| Compound | Space group | Case | Functional | Remark | Result |
|---|---|---|---|---|---|
| amorphous HfO₂ film on amorphous SiO₂ | - | Hf atom (bonded to 6 O at 1.97 to 2.73 Å; 2.1 Å from the defect's centre; 4.8 Å into the amorphous HfO2 from the other interface) at an O vacancy (charge +1; spin moment 1 μB; 5.5 Å into the amorphous HfO2 from the interface) in a stack | r2SCAN ΔSCF on HSE06 geometries | atoms' shifts narrowly missed their lab check; one small model of the interface; the mean of any spin-split line; the frozen core made Hf's shifts 21% too large in test molecules | ΔBE (Hf 4f, same atom, with defect minus without) -0.22 eV |
| HfZrO₄ (HZO) | Pc | Sb_Hf center, spin state with total moment 0 μB for defect charge -3 and 1 μB for defect charge -4, metastable form of the defect at charge -4 | HISS | one charge is never the lowest (negative U); the same atoms are lower as another defect; the host also self-traps holes; such values missed their lab check | emission linewidth at 0 K for hole capture by the -4 charge state 0.55 eV |
| atomic N adsorbed on AlN(0001), with three F for every four top Al atoms | - | adsorbate loading of 1.00 per nm² | ωB97M-V//r2SCAN+rVV10 | not checked against measurements; the slab has an unscreened polarization field; a bond of the surface opens | adsorption energy, defined as E(adsorbate/surface) − E(surface) − E(free adsorbate) -2.36 eV; adsorption energy relative to ½ N₂ 2.64 eV |
| amorphous gallium zinc oxide with an atomic Ga:Zn ratio of 1:5 | - | O atom (bonded to 4 Zn; 3.42 Å from the defect) at interstitial H (charge +1; as a hydroxyl; nearest metals Zn at 2.3 Å, Zn at 2.4 Å, Zn at 2.4 Å, Ga at 2.6 Å and Zn at 3.1 Å) | LAK on r2SCAN geometries | such values missed their lab check; a learned potential made the glass; includes a lasting rearrangement of the glass | ¹⁷O NMR quadrupolar coupling parameter C_Q -1.74 MHz |
| gas-phase protolysis Ru(dmpd)2 + CH3OH → Ru(CH3O)(dmpd) + Hdmpd | - | Hdmpd: 2,4-dimethyl-1,3-pentadiene, dmpd: 2,4-dimethylpentadienyl | transition-state theory with Eckart tunneling on r2SCAN-D4//ωB97X-D3(BJ) | the same calculation in ωB97M-V missed its lab check on rates | log₁₀ of the rate coefficient in cm³ molecule⁻¹ s⁻¹ at 100 °C in the high-pressure limit -23.0; log₁₀ of the rate coefficient in cm³ molecule⁻¹ s⁻¹ at 200 °C in the high-pressure limit -19.5; log₁₀ of the rate coefficient in cm³ molecule⁻¹ s⁻¹ at 300 °C in the high-pressure limit -18.2; log₁₀ of the rate coefficient in cm³ molecule⁻¹ s⁻¹ at 400 °C in the high-pressure limit -17.6 |
| the reaction Ir(MeCp)(cod)* → Ir(cyclo[CCH2CH2CHCHCH2CH2CH])(MeCp)* + H* on Ir(111) precovered with 5.0 O per nm² | - | 1.61 nm² cell, cod: 1,5-cyclooctadiene | harmonic transition-state theory on RPBE//rev-vdW-DF2 | any barrier to entering the layer is left out | decadic logarithm of the reactive sticking coefficient at 300 °C in the absence of blocking by the layer -17.7 |
| α-cristobalite SiO₂(101) surface with 4.9 single silanol groups per nm² | - | C atom (in C7H14HfN3; bonded to 3 H and N; one of 2 alike) of the adsorbed product of the step O-Hf(C5H5)(NMe2)2* + N2H4 → O-Hf(C5H5)(NMe2)(NHNH2)* + HNMe2 (earlier: HfCp(NMe2)3 binds at O-H and loses NMe2 as HNMe2), coverage = 0.61/nm2 | HSE06 ΔSCF on r2SCAN+rVV10 geometries | not checked against measurements; the product may have lower forms | C 1s BE shift with respect to C attached to 3 H and one N in the free CpHf(NMe2)3 molecule 0.40 eV |
| pristine (010) facet of Pnma NiSi (smallest lattice constant b) | - | C atom (bonded to 3 H and N; one of 8 alike) of intact adsorbed Sn(NMe2)4, coverage = 0.44/nm2 | r2SCAN ΔSCF on r2SCAN+rVV10 geometries | not checked against measurements; the thin slab distorts; the surface is metastable, as it has a lower form; at best metastable, as a reacted form is lower; a charge-transfer final state, so the main line may lie higher | work-function-corrected C 1s binding energy shift (adsorbate-free surface Φ added) from C bonded to 3 H and N in tetrakis(dimethylamido)tin(IV) vapour -1.07 eV; final-state (screening) part of the C 1s shift (relative to C bonded to 3 H and N in gaseous Sn(NMe2)4, after adding the adsorbate-free surface's work function) -1.47 eV |
| diamond cubic silicon | - | Pt_Si–Se_Si center, ground-state configuration in each charge state | HSE | - | thermodynamic transition level ε(+2/+1) relative to the valence band maximum at a hydrostatic volumetric strain of -1.5% 0.301 eV; thermodynamic transition level ε(+2/+1) relative to the valence band maximum at a hydrostatic volumetric strain of +1.5% 0.306 eV; thermodynamic transition level +2/+1 above the valence band edge for -2% biaxial strain on (001), in the most stable defect orientation 0.128 eV; thermodynamic transition level +2/+1 above the valence band edge for +2% biaxial strain on (001), in the most stable defect orientation 0.053 eV; (+2/+1) charge transition level above the VBM at -1% strain under uniaxial stress along [110], most favorable defect orientation 0.197 eV; (+2/+1) charge transition level above the VBM at +1% strain under uniaxial stress along [110], most favorable defect orientation 0.280 eV |
| InGaZnO₄ (IGZO) | P2/m | W_In–Va_Zn center, Ga and Zn ordered in rows, charge 0, spin 1/2, on the In site with 6 O at a mean 2.19 Å, about C1 symmetry, nucleus: Zn with 5 O at 1.96 to 2.18 Å, 3.19 Å from the atom with the most spin | PBEsol on HSE06 geometries | sensitive to the k-mesh; rough, as it's sensitive to the k-mesh; the isotropic part lacks core polarization | ⁶⁷Zn isotropic hyperfine interaction A_iso 38.0 MHz; axial hyperfine parameter b(⁶⁷Zn) (where A∥ = a + 2b) 0.17 MHz |
| InP (indium phosphide) | F4̄3m | Cu interstitial at the In-core 30° Shockley partial dislocation, Burgers vector 1/6⟨112⟩, line along ⟨110⟩, glide plane (111), core structure: glide set, with its core atoms paired along the line, one defect per 16.7 Å of line | HSE06 on r2SCAN geometries | the same calculation in r2SCAN missed its lab check in Si; includes the potential of a charged line, which depends on the cell | defect–dislocation interaction energy at defect charge q = +1, with attraction counted as positive 0.41 eV |
| baddeleyite-type hafnium oxide | - | Cu_Hf center, defect charge -2, spin moment 1 μB, off-site Cu configuration, n_def = 1×10²⁰ cm⁻³, scattering by free carriers excluded | PBEsol (partly with r2SCAN force constants) + T-matrix and Boltzmann transport | the same calculation in r2SCAN missed its lab check on dopants that give free carriers; leaves out scattering by the defect's spin or reorientation; the host's anharmonic force constants fit less well than usual | mean phonon-defect scattering rate τ⁻¹ at 1.5 THz from the mass perturbation VM alone 0.47 ns⁻¹; mean phonon-defect scattering rate τ⁻¹ at 2 THz from the mass perturbation VM alone 1.5 ns⁻¹; mean phonon-defect scattering rate τ⁻¹ at 3 THz from the mass perturbation VM alone 9.0 ns⁻¹; mean phonon-defect scattering rate τ⁻¹ at 4 THz from the mass perturbation VM alone 33 ns⁻¹; mean phonon-defect scattering rate τ⁻¹ at 6 THz from the mass perturbation VM alone 47 ns⁻¹; mean phonon-defect scattering rate τ⁻¹ at 8 THz from the mass perturbation VM alone 42 ns⁻¹ |
| NbOI₂-structured monolayer TiOI₂ | - | row-alternating antipolar phase, in-plane cell taken from the polar form | r2SCAN+rVV10 | not checked against measurements | energy relative to the polar phase 1.3 meV per 8-atom cell |
| gas-phase dissociation MoO2H(iPr-amd)⁻ → MoO2(iPr-amd)⁻ + H | - | iPr-amd: N,N'-diisopropylacetamidinato | ωB97M-V//ωB97X-D3(BJ) | not checked against measurements | 0 K dissociation energy 2.30 eV |
| reaction SiHCl3* → SiHCl2* + Cl* on Si-terminated IrSi(011) (axes b < a < c) precovered with 7.6 Cl per nm² | - | slab cell with a surface area of 1.57 nm² | harmonic transition-state theory on r2SCAN+rVV10//rev-vdW-DF2 | the same calculation in rev-vdW-DF2 missed its lab check on clean surfaces' barriers; the layer rearranges into a higher form than its reference, and a lower one may exist; may be too fast, as any rise to the separated fragments isn't counted | log₁₀ of the forward rate constant kf (s⁻¹) at 200 °C -6.2; log₁₀ of the forward rate constant kf (s⁻¹) at 300 °C -3.1; log₁₀ of the forward rate constant kf (s⁻¹) at 400 °C -0.9; decadic logarithm of the reactive sticking coefficient at 300 °C in the absence of blocking by the layer -16.7 |
| otherwise clean GaP(001)-2×4 with mixed dimers | - | reaction AsH2C(CH3)3(g) + Cl* → AsHC(CH3)3* + HCl(g) (exchange with a surface group; the molecule's H atom bonds to the surface group's Cl atom, and the rest of the molecule stays on the surface) at a surface Ga atom, a neighbouring P bears H, 2.36 nm² cell | r2SCAN+rVV10 | charges from the smooth valence density | Bader atomic charge on the reacting Ga centre at the saddle point 0.47 e; Bader atomic charge on the reacting Cl centre at the saddle point -0.53 e; Bader atomic charge on the reacting As centre at the saddle point 0.24 e; Bader atomic charge on the reacting H centre at the saddle point 0.28 e |